First-principles data

hybrid DFT (HSE06) gives KFr3Br4 [Cmmm] a length of lattice vector a of 10.37 angstrom, a unit-cell edge length b of 14.61 angstrom, a unit cell dimension c of 5.157 angstrom, a ρ of 4.371 g/cc, an average nearest-neighbour interatomic distance of 3.577 angstrom and a mean Br–neighbor distance (6 nearest neighbors) of 3.657 angstrom. hybrid DFT (HSE06) gives K3MoO3F3 [R3] a length of lattice vector a of 6.249 angstrom and a unit cell dimension c of 15.49 angstrom. DFT (PBEsol) gives a Zn dopant on a Ta site (Zn_{Ta}) in MAX-phase GaTa2C (1 in 16) a length of lattice vector a of 3.089 angstrom, a unit cell dimension c of 13.54 angstrom, an average of the 3 shortest interatomic distances from the doping site of 2.248 angstrom and a volumetric strain based on volume per atom of -0.133 %. DFT (r2SCAN) predicts that a Nb dopant on a Co site (Nb_{Co}) in AlCo2Si2 [P-3m1] (1 in 12) has a length of lattice vector a of 3.938 angstrom, a unit cell dimension c of 4.606 angstrom, an average of the 11 shortest interatomic distances from the doping site of 2.732 angstrom and a volumetric strain based on volume per atom of 3.322 %.